Computed values

compound; space group; method; enthalpy of formation [eV per atom]
TiInF6; R-3; DFT-PBEsol; -2.89